compound & space group & theory & E_f [eV/atom] \\
\hline
BScN₂ & P4̄m2, No. 115 & DFT-PBEsol & -0.84 \\